MoSe₂ (3 layers, stacked AbA BcB CaC), sites lettered from the bottom, anions in capitals, doped by two symmetric gates, carriers at 300 K, atoms held fixed by DFT (LDA) (remark: not checked against measurements; rough if the carriers fill a light pocket) -> E_F − E_V at p = 3×10¹³ cm⁻² -67 meV, E_F − E_V at p = 1×10¹³ cm⁻² -8 meV, E_F − E_V at p = 0.3×10¹³ cm⁻² 32 meV, μ − E_CBM at an areal electron density of 0.3×10¹³ cm⁻² -67 meV, μ − E_CBM at an areal electron density of 1×10¹³ cm⁻² -34 meV, μ − E_CBM at an areal electron density of 3×10¹³ cm⁻² 1 meV
parallel-stacked bilayer BN (Ab Bc registry), sites lettered from the bottom, anions in capitals, doped by two symmetric gates, carriers at 300 K, atoms held fixed by rev-vdW-DF2 with spin-orbit coupling (remark: not checked against measurements; rough if the carriers fill a light pocket) -> E_F − E_V at p = 3×10¹³ cm⁻² 2 meV, E_F − E_V at p = 1×10¹³ cm⁻² 28 meV, E_F − E_V at p = 0.3×10¹³ cm⁻² 56 meV
4-layer stack of H-MoTe2 in AbA BcB CaC AbA stacking, sites lettered from the bottom, anions in capitals, doped by two symmetric gates, carriers at 300 K, atoms held fixed by DFT (LDA) (remark: not checked against measurements; rough if the carriers fill a light pocket) -> E_F − E_V at p = 3×10¹³ cm⁻² 20 meV, E_F − E_V at p = 1×10¹³ cm⁻² 45 meV, E_F − E_V at p = 0.3×10¹³ cm⁻² 76 meV, μ − E_CBM at an areal electron density of 0.3×10¹³ cm⁻² -69 meV, μ − E_CBM at an areal electron density of 1×10¹³ cm⁻² -36 meV, μ − E_CBM at an areal electron density of 3×10¹³ cm⁻² 0 meV